First-principles data

SevenNet-l3i5 (machine-learned potential) predicts that rhombohedral AlBiLa2O6 [R-3, #148] has an elastic modulus C44 of 32.71 GPa, a polycrystalline Poisson's ratio ν (Hill average) of 0.334, a vL (polycrystal) of 4.822 km s⁻¹, a polycrystalline transverse sound velocity of 2.408 km s⁻¹ and an elastic-constant Debye temperature TD of 332.8 K.

PET-MAD-S 1.6 (machine-learned potential) gives orthorhombic AuLaSrSi3 [Amm2, #38] a lowest q = 0 optical phonon frequency ν_opt (minus sign if imaginary) of 49.67 cm-1.